Relaxed structures from a DFT study of As on O's site at the perfect basal screw dislocation in ZnO (P63mc)

They can include metastable forms and reference structures, such as a clean host or a free molecule. Learned potentials proposed many of the starting structures, and made any amorphous part.

The defect in the dipole's cell (AsO287Zn288, charge +3), relaxed in r2SCAN:
576
Lattice="16.8602 -15.5683 1.6174 16.7856 15.5684 -1.618 0 0 12.941" pbc="T T T"
Zn 10.495 8.118 -0.684
Zn 23.571 5.533 -0.563
O 23.592 7.488 -0.642
O 12.348 7.504 -0.476
Zn 21.726 8.123 -0.474
O 21.738 10.091 -0.457
Zn 12.441 10.598 -0.476
O 21.724 4.883 -0.39
Zn 12.365 5.51 -0.407
O 18 7.466 -0.387
Zn 16.133 8.078 -0.384
O 16.132 10.058 -0.383
Zn 18.004 10.684 -0.373
Zn 21.649 2.93 -0.259
O 16.131 4.867 -0.315
Zn 17.995 5.492 -0.313
O 17.984 12.661 -0.285
Zn 16.126 13.262 -0.274
O 12.34 2.3 -0.201
O 17.982 2.267 -0.168
Zn 16.109 2.894 -0.152
O 16.123 -0.312 0.1
Zn 17.984 0.297 0.06
Zn 12.382 0.337 0.183
O 3.919 2.29 0.218
Zn 16.109 -2.283 0.275
Zn 21.682 -2.326 0.296
Zn 30.103 2.944 0.286
O 12.384 -2.893 0.381
O 10.54 -0.275 0.414
O 23.588 -2.886 0.482
Zn 7.716 2.884 0.453
Zn 23.571 -4.9 0.568
Zn 10.534 -2.236 0.595
O 7.711 4.87 0.571
O 10.522 -5.477 0.713
Zn 26.351 5.55 0.778
O 27.358 -5.391 0.891
Zn 27.37 -2.83 0.876
O 26.242 2.235 0.88
O 9.538 7.504 0.924
Zn 6.808 -4.824 0.984
O 6.803 -2.851 1.022
Zn 9.542 5.501 0.986
Zn 24.512 8.151 0.975
O 24.512 4.892 1.072
O 20.803 7.484 1.146
Zn 13.328 8.057 1.149
O 13.339 10.045 1.143
Zn 4.942 -2.256 1.238
As 26.272 0.398 1.152
O 9.488 2.274 1.239
Zn 24.349 2.974 1.227
O 13.315 4.889 1.203
Zn 20.787 5.52 1.233
O 15.191 7.461 1.232
Zn 18.931 8.096 1.231
O 18.938 10.069 1.241
Zn 15.215 10.661 1.245
Zn 20.8 10.712 1.161
O 29.227 -2.934 1.253
Zn 6.785 0.375 1.295
O 18.936 4.867 1.304
Zn 15.191 5.482 1.302
O 15.184 12.644 1.342
Zn 18.928 13.287 1.333
O 4.944 -0.284 1.448
O 20.786 2.266 1.381
Zn 13.296 2.915 1.416
Zn 18.903 2.899 1.45
O 32.947 -0.327 1.522
O 24.55 -0.18 1.503
Zn 1.189 0.306 1.518
Zn 29.582 0.443 1.525
O 15.162 2.286 1.464
O 18.93 -0.326 1.685
Zn 15.186 0.316 1.715
Zn 20.772 0.309 1.677
O 15.136 -13.332 1.827
Zn 18.922 -12.664 1.79
O 13.326 -0.295 1.805
Zn 4.868 2.918 1.836
O 18.914 -10.693 1.945
O 15.18 -2.901 1.895
O 20.784 -2.921 1.928
Zn 18.904 -2.299 1.869
O 29.118 2.265 1.942
Zn 15.188 -10.062 1.986
Zn 20.782 -10.067 2.002
O 15.168 -8.101 2.03
Zn 18.903 -7.487 2.003
O 18.911 -5.509 1.974
Zn 15.179 -4.87 2.006
Zn 20.77 -4.905 2.03
Zn 13.316 -2.263 1.999
Zn 9.55 0.358 2.019
O 6.705 2.279 2.043
O 13.306 -10.696 2.122
O 20.778 -8.088 2.075
Zn 13.314 -7.448 2.14
O 13.314 -5.487 2.125
Zn 24.549 -2.363 2.07
O 24.545 -5.468 2.195
O 9.579 -2.858 2.215
Zn 6.74 5.471 2.189
Zn 24.529 -7.483 2.252
Zn 9.592 -4.826 2.329
O 9.582 -8.071 2.351
Zn 27.358 3.031 2.406
O 27.319 4.941 2.392
O 7.738 -5.454 2.606
Zn 26.382 -4.927 2.566
O 26.405 -2.825 2.554
Zn 7.751 -2.217 2.648
O 10.503 4.883 2.6
O 23.591 7.508 2.597
Zn 10.5 8.06 2.553
Zn 23.574 5.558 2.7
O 21.735 4.878 2.848
Zn 12.368 5.482 2.826
O 12.36 7.467 2.756
O 18.005 7.462 2.848
Zn 21.723 8.132 2.765
O 21.736 10.099 2.78
Zn 12.393 10.631 2.764
O 4.005 -2.883 2.852
Zn 30.19 -2.33 2.892
O 7.795 -0.244 2.873
O 23.556 2.258 2.866
Zn 10.484 2.914 2.855
O 16.131 4.867 2.917
Zn 17.995 5.49 2.923
Zn 16.136 8.07 2.852
O 16.144 10.048 2.853
Zn 18.012 10.679 2.865
O 18.002 12.654 2.95
O 12.339 2.297 3.03
Zn 21.675 2.922 3.006
Zn 16.139 13.25 2.968
O 2.132 -0.308 3.127
O 30.204 -0.347 3.134
Zn 3.997 0.339 3.068
O 17.979 2.27 3.067
Zn 16.106 2.896 3.082
Zn 32.109 0.287 3.185
O 16.13 -0.31 3.335
O 21.796 -0.332 3.27
Zn 17.988 0.303 3.3
Zn 23.588 0.354 3.329
O 17.968 -13.299 3.402
Zn 16.115 -12.677 3.433
Zn 12.378 0.334 3.416
O 3.917 2.289 3.449
O 17.979 -2.914 3.486
Zn 16.109 -2.282 3.513
Zn 21.716 -2.31 3.536
O 16.103 -10.714 3.6
O 21.731 -10.675 3.616
Zn 17.977 -10.076 3.561
O 17.967 -8.105 3.621
Zn 16.105 -7.472 3.649
O 16.108 -5.503 3.627
O 21.739 -5.497 3.645
Zn 17.972 -4.888 3.591
O 12.382 -2.89 3.618
O 10.536 -0.277 3.649
Zn 26.425 0.501 3.556
Zn 30.13 2.917 3.59
Zn 12.407 -10.017 3.745
Zn 21.725 -7.489 3.689
Zn 12.385 -4.856 3.745
O 23.618 -2.858 3.708
Zn 7.711 2.875 3.685
O 12.378 -8.068 3.764
Zn 23.581 -4.876 3.821
Zn 10.531 -2.239 3.832
O 7.704 4.859 3.802
O 23.592 -8.106 3.862
Zn 10.519 -7.432 3.974
O 10.522 -5.468 3.952
O 26.353 2.384 3.983
Zn 26.373 5.547 4.039
O 27.376 -5.505 4.122
Zn 6.807 -4.818 4.227
Zn 27.416 -2.334 4.225
Zn 9.54 5.47 4.224
O 9.537 7.462 4.164
Zn 24.517 8.148 4.222
O 6.803 -2.845 4.26
O 24.525 4.905 4.31
O 13.316 4.877 4.441
O 20.806 7.479 4.382
Zn 13.327 8.043 4.375
O 13.341 10.023 4.359
Zn 20.802 10.712 4.402
O 29.248 -2.956 4.492
Zn 4.94 -2.256 4.474
Zn 6.785 0.37 4.53
O 9.486 2.271 4.474
Zn 24.493 2.963 4.462
O 18.939 4.865 4.539
Zn 15.189 5.475 4.536
Zn 20.792 5.515 4.47
O 15.194 7.452 4.467
Zn 18.934 8.092 4.468
O 18.942 10.064 4.481
Zn 15.209 10.644 4.475
O 20.776 2.252 4.615
O 15.208 12.62 4.578
Zn 18.931 13.284 4.574
O 27.564 -0.413 4.714
O 4.942 -0.283 4.681
O 15.161 2.282 4.696
Zn 13.294 2.905 4.651
Zn 18.905 2.896 4.686
O 33.014 -0.343 4.78
Zn 1.233 0.31 4.762
Zn 29.368 0.307 4.811
O 18.96 -0.328 4.907
O 24.776 -0.242 4.892
Zn 15.181 0.312 4.947
Zn 20.808 0.296 4.893
Zn 18.919 -12.664 5.018
O 13.323 -0.298 5.039
O 15.17 -13.321 5.058
O 15.177 -2.903 5.13
O 20.789 -2.921 5.146
Zn 18.911 -2.303 5.101
Zn 4.867 2.913 5.068
O 18.912 -10.694 5.178
Zn 15.191 -10.068 5.223
Zn 20.782 -10.071 5.233
Zn 18.906 -7.488 5.237
O 18.914 -5.511 5.207
Zn 15.178 -4.873 5.245
Zn 13.313 -2.266 5.237
O 29.175 2.251 5.199
O 15.17 -8.105 5.266
O 20.779 -8.093 5.303
Zn 20.775 -4.904 5.262
Zn 24.595 -2.276 5.309
Zn 9.547 0.355 5.254
O 6.705 2.274 5.28
O 13.312 -10.704 5.356
Zn 13.315 -7.453 5.392
O 13.313 -5.49 5.367
O 24.548 -5.52 5.409
Zn 6.739 5.461 5.423
Zn 24.534 -7.514 5.48
O 9.579 -2.861 5.455
O 9.587 -8.068 5.595
Zn 9.594 -4.83 5.572
Zn 27.375 2.946 5.606
O 27.325 4.882 5.644
Zn 26.398 -4.948 5.746
O 7.738 -5.456 5.846
O 26.384 -2.957 5.779
O 10.505 4.871 5.84
O 23.594 7.489 5.837
Zn 10.498 8.048 5.781
Zn 7.751 -2.218 5.887
Zn 23.583 5.532 5.939
O 23.559 2.236 6.044
O 12.362 7.459 5.991
Zn 21.729 8.122 6.002
O 21.739 10.091 6.019
Zn 12.403 10.589 5.985
O 4.011 -2.884 6.091
Zn 30.213 -2.338 6.12
O 7.793 -0.245 6.111
Zn 10.485 2.904 6.093
O 21.737 4.869 6.084
Zn 12.369 5.476 6.061
O 18.005 7.458 6.084
Zn 16.136 8.063 6.086
O 16.143 10.039 6.09
Zn 18.007 10.677 6.099
Zn 26.456 0.313 6.22
Zn 21.697 2.909 6.226
O 16.13 4.863 6.153
Zn 17.994 5.487 6.156
O 18.002 12.651 6.189
Zn 16.137 13.251 6.201
Zn 4.012 0.339 6.312
O 12.341 2.292 6.268
O 17.973 2.264 6.297
Zn 16.103 2.892 6.315
O 30.286 -0.375 6.377
O 2.152 -0.312 6.379
Zn 32.125 0.293 6.413
O 21.804 -0.34 6.499
Zn 17.986 0.297 6.512
Zn 23.626 0.316 6.502
O 17.984 -13.296 6.64
O 16.127 -0.316 6.564
Zn 16.129 -12.675 6.681
O 17.977 -2.921 6.713
Zn 16.109 -2.288 6.748
Zn 12.377 0.33 6.651
O 3.925 2.29 6.69
O 16.105 -10.712 6.84
O 21.728 -10.681 6.849
Zn 17.979 -10.079 6.798
Zn 17.97 -4.895 6.823
Zn 21.72 -2.319 6.76
Zn 30.129 2.871 6.838
O 17.969 -8.107 6.855
Zn 16.103 -7.482 6.889
Zn 21.724 -7.503 6.921
O 16.106 -5.512 6.863
O 21.733 -5.516 6.874
O 12.381 -2.897 6.857
O 23.598 -2.913 6.891
O 10.534 -0.277 6.885
Zn 7.711 2.872 6.921
Zn 12.407 -10.059 6.994
O 12.378 -8.101 7.005
Zn 12.384 -4.864 6.987
Zn 23.588 -4.912 7.019
O 7.703 4.856 7.039
O 23.59 -8.119 7.098
Zn 10.531 -2.239 7.069
O 26.336 2.124 7.121
Zn 10.524 -7.451 7.223
O 10.522 -5.484 7.194
O 27.376 -5.524 7.349
Zn 26.381 5.488 7.278
Zn 27.432 -2.467 7.369
O 9.536 7.457 7.4
Zn 6.808 -4.822 7.468
O 6.804 -2.85 7.5
O 24.535 4.833 7.538
Zn 9.541 5.465 7.459
Zn 24.528 8.13 7.454
O 27.556 -0.506 7.571
Zn 24.526 2.875 7.638
O 20.803 7.474 7.616
Zn 13.329 8.035 7.608
O 13.34 10.015 7.603
Zn 20.8 10.708 7.637
O 29.271 -3.003 7.722
Zn 4.942 -2.257 7.715
O 9.488 2.274 7.715
O 13.316 4.877 7.68
Zn 20.786 5.508 7.697
O 15.196 7.45 7.705
Zn 18.933 8.091 7.703
O 18.94 10.063 7.717
Zn 15.207 10.644 7.705
Zn 6.789 0.372 7.772
O 20.771 2.249 7.832
O 18.933 4.862 7.774
Zn 15.19 5.473 7.772
O 15.195 12.62 7.813
Zn 18.929 13.284 7.81
O 4.948 -0.284 7.927
O 15.16 2.28 7.932
Zn 13.294 2.904 7.888
Zn 18.899 2.893 7.913
O 33.021 -0.346 8.028
Zn 29.317 0.244 7.976
Zn 1.233 0.308 8.003
O 18.93 -0.337 8.128
Zn 20.776 0.29 8.087
O 24.636 -0.374 8.166
Zn 15.181 0.311 8.177
O 15.194 -13.315 8.307
Zn 18.926 -12.666 8.26
Zn 18.908 -2.31 8.33
O 13.322 -0.297 8.275
Zn 4.87 2.915 8.31
O 18.913 -10.696 8.416
O 18.91 -5.516 8.44
O 15.176 -2.913 8.364
O 20.784 -2.934 8.368
O 29.131 2.184 8.44
Zn 15.181 -10.087 8.466
Zn 20.783 -10.08 8.468
O 15.167 -8.12 8.505
O 20.776 -8.103 8.536
Zn 18.906 -7.493 8.472
Zn 15.173 -4.884 8.479
Zn 20.774 -4.915 8.487
Zn 24.51 -2.395 8.528
Zn 13.315 -2.264 8.471
Zn 9.551 0.359 8.492
O 6.709 2.278 8.522
O 13.31 -10.74 8.612
Zn 13.307 -7.483 8.636
O 13.311 -5.516 8.606
O 24.542 -5.522 8.642
Zn 24.535 -7.519 8.71
O 9.581 -2.864 8.692
Zn 6.741 5.462 8.66
O 9.59 -8.12 8.837
Zn 9.593 -4.831 8.806
Zn 27.274 2.743 8.8
O 27.288 4.718 8.883
Zn 26.395 -4.944 8.952
O 26.369 -2.934 8.992
Zn 26.372 -0.146 9.011
Zn 10.501 8.049 9.004
O 7.743 -5.472 9.082
Zn 7.753 -2.217 9.124
O 10.503 4.884 9.084
Zn 23.58 5.507 9.141
O 23.595 7.468 9.063
O 12.361 7.465 9.229
Zn 21.733 8.115 9.232
Zn 12.397 10.6 9.211
O 4.008 -2.887 9.329
Zn 30.198 -2.351 9.341
O 7.798 -0.245 9.349
O 23.555 2.241 9.255
Zn 10.486 2.915 9.334
O 21.729 4.867 9.315
Zn 12.371 5.48 9.299
O 18.002 7.461 9.319
Zn 16.134 8.07 9.322
O 16.137 10.048 9.328
O 21.74 10.084 9.252
Zn 18.006 10.68 9.332
Zn 21.683 2.907 9.441
O 16.127 4.864 9.391
Zn 17.991 5.489 9.39
O 17.989 12.655 9.425
Zn 16.127 13.251 9.428
O 12.343 2.3 9.508
O 17.973 2.263 9.53
O 30.23 -0.384 9.593
O 2.147 -0.314 9.625
Zn 4.006 0.339 9.552
Zn 32.077 0.287 9.621
Zn 16.102 2.892 9.551
O 21.695 -0.354 9.723
Zn 17.974 0.293 9.739
Zn 23.505 0.311 9.662
O 16.116 -0.318 9.797
O 17.993 -13.298 9.883
Zn 16.139 -12.678 9.925
O 17.977 -2.925 9.947
Zn 12.382 0.337 9.889
O 3.925 2.29 9.929
Zn 17.98 -10.08 10.035
Zn 16.108 -2.29 9.979
Zn 21.695 -2.327 9.994
Zn 30.108 2.871 10.028
O 16.109 -10.714 10.084
O 21.729 -10.678 10.09
O 17.971 -8.108 10.092
Zn 16.104 -7.488 10.121
O 16.105 -5.517 10.098
O 21.711 -5.532 10.109
Zn 17.97 -4.9 10.056
O 12.383 -2.896 10.091
O 10.54 -0.273 10.121
Zn 12.351 -10.122 10.225
O 12.36 -8.153 10.241
Zn 21.716 -7.516 10.154
Zn 12.383 -4.861 10.215
O 23.564 -2.958 10.153
Zn 7.716 2.889 10.161
O 23.59 -8.115 10.334
Zn 23.566 -4.944 10.254
Zn 10.534 -2.233 10.303
O 7.71 4.876 10.28
Zn 10.523 -7.453 10.446
O 10.524 -5.491 10.425
O 26.27 2.112 10.541
Zn 26.367 5.487 10.465
O 27.369 -5.514 10.57
Zn 27.403 -2.474 10.609
O 27.464 -0.491 10.565
O 9.544 7.505 10.647
Zn 6.808 -4.827 10.698
O 6.804 -2.855 10.733
Zn 9.546 5.5 10.7
Zn 24.524 8.123 10.678
O 24.519 4.861 10.771
O 20.802 7.479 10.849
Zn 13.328 8.047 10.841
O 13.335 10.036 10.834
Zn 4.944 -2.257 10.948
Zn 24.454 2.917 10.868
O 13.315 4.89 10.922
Zn 20.783 5.514 10.927
O 15.191 7.458 10.941
Zn 18.932 8.095 10.936
Zn 15.208 10.663 10.939
Zn 20.799 10.708 10.867
O 29.242 -2.983 10.964
Zn 6.788 0.378 11.005
O 9.489 2.279 10.952
O 18.932 4.864 11.009
Zn 15.192 5.479 11.01
O 18.937 10.068 10.951
O 15.17 12.648 11.049
Zn 18.927 13.286 11.042
Zn 29.219 0.274 11.133
O 20.771 2.255 11.066
Zn 13.297 2.916 11.128
Zn 18.893 2.897 11.146
O 4.949 -0.285 11.163
Zn 1.202 0.305 11.233
O 15.162 2.284 11.171
O 24.418 -0.386 11.311
O 32.974 -0.342 11.252
Zn 20.726 0.293 11.321
O 18.892 -0.34 11.37
Zn 15.187 0.314 11.418
O 15.171 -13.321 11.538
Zn 18.927 -12.666 11.504
O 13.327 -0.294 11.511
Zn 4.872 2.919 11.547
O 15.179 -2.909 11.6
O 20.777 -2.937 11.616
Zn 18.899 -2.312 11.566
Zn 26.158 0.377 11.643
O 18.915 -10.696 11.655
Zn 15.17 -10.087 11.695
Zn 20.784 -10.075 11.709
O 15.163 -8.121 11.738
Zn 18.905 -7.491 11.71
O 18.906 -5.515 11.68
Zn 15.174 -4.879 11.711
Zn 20.769 -4.918 11.725
Zn 13.318 -2.261 11.704
Zn 9.552 0.364 11.728
O 29.116 2.199 11.663
O 13.298 -10.745 11.846
O 20.778 -8.097 11.782
Zn 13.306 -7.477 11.843
O 13.312 -5.512 11.831
Zn 24.495 -2.347 11.757
O 6.709 2.282 11.753
O 24.513 -5.521 11.893
O 9.58 -2.862 11.922
Zn 6.741 5.476 11.903
Zn 24.523 -7.522 11.951
Zn 9.59 -4.828 12.034
Zn 27.34 2.942 11.966
O 9.59 -8.125 12.058
O 27.297 4.845 12.121
Zn 26.362 -4.989 12.158
O 26.347 -2.943 12.217
O 7.743 -5.478 12.312
O 10.507 4.894 12.314
Zn 7.754 -2.214 12.355
O 23.542 2.281 12.522
O 4.004 -2.887 12.56
Zn 30.18 -2.333 12.567
O 7.798 -0.243 12.581
Zn 10.488 2.924 12.567
O 2.132 -0.311 12.849
O 30.085 -0.344 12.815
Zn 3.995 0.339 12.781
Zn 32.039 0.281 12.832
Zn 23.395 0.35 12.821
O 21.639 -0.356 12.971
O 17.973 -13.301 13.117
Zn 16.119 -12.681 13.152
O 17.98 -2.916 13.193
O 16.102 -10.718 13.314
O 21.733 -10.673 13.328
Zn 17.974 -10.079 13.268
O 17.967 -8.107 13.328
Zn 16.103 -7.477 13.349
O 16.106 -5.507 13.331
Zn 17.971 -4.891 13.296
Zn 12.378 -10.047 13.445
Zn 21.719 -7.494 13.395
O 21.724 -5.504 13.353
Zn 12.384 -4.859 13.444
O 12.367 -8.098 13.47
O 23.59 -8.099 13.583
Zn 10.514 -7.439 13.669
